formula & functional & remark & result \\
\hline
Pd (111) on top of Li$_{3}$PO$_{4}$ (010) & r2SCAN+rVV10 & - & interface spacing 2.43 angstrom \\
monoclinic As$_{2}$Te$_{3}$ (001) deposited on rhombohedral RbLaO$_{2}$ (10-14) & r2SCAN+rVV10 & - & work of separation 0.51 J/m2; shortest interfacial contact distance 1.78 angstrom; interface dipole potential 1.77 eV \\
face-centered cubic Pd (100) deposited on orthorhombic SrZrO$_{3}$ (101) & r2SCAN+rVV10 & this method failed a lab check: work of separation & work of separation 1.55 J/m2 \\
tetragonal Ba$_{2}$Nb$_{5}$O$_{9}$ (001) deposited on trigonal Ag$_{2}$F (10-10) & r2SCAN+rVV10 & - & work of separation 1.99 J/m2; shortest interfacial contact distance 2.57 angstrom; contact potential difference V$_{CPD}$ -2.84 eV \\
cubic ScAl$_{3}$ (100) deposited on cubic ScPtSb (100) & r2SCAN+rVV10 & - & shortest interfacial contact distance 2.48 angstrom; interface dipole potential 0.25 eV \\
P21/c La2Si2O7(011) on I41/a SrWO4(001) & r2SCAN+rVV10 with HSE06 band edges & - & E$_{v}$(La$_{2}$Si$_{2}$O$_{7}$) - E$_{v}$(SrWO$_{4}$) 0.04 eV; E$_{c}$(La$_{2}$Si$_{2}$O$_{7}$) - E$_{c}$(SrWO$_{4}$) 1.04 eV \\
P63/mmc WS2(0001) on R-3m Bi2GeTe4(0001) & r2SCAN+rVV10 & - & work of separation 0.26 J/m2; shortest interfacial contact distance 3.48 angstrom; interface dipole potential 0.05 eV \\
RhGe/ZnTe (001) contact & r2SCAN with HSE06 band edges & this method failed a lab check: a barrier's change between two contacts on one III–V crystal; this method failed a lab check: a barrier's change between two nitrides or other such compounds on Si or Ge & n-type Schottky barrier height 1.46 eV; p-type Schottky barrier height 0.50 eV \\